| Formula | Symmetry | Case | Functional | Average DOS within approximately ±0.4 eV of the Fermi level [states/eV per atom] |
|---|---|---|---|---|
| Pd$_2$Si (palladium silicide) | #157 | In$_{\mathrm{Pd}}$ defect (11-fold site), 1 in 18 | DFT (LDA) | 0.213 |
| Pt$_5$Se$_8$Te$_2$ | #164 | V$_{\mathrm{Pt}}$ (q = 0) defect (site 2 of 3), 45-atom cell | TM | 0.277 |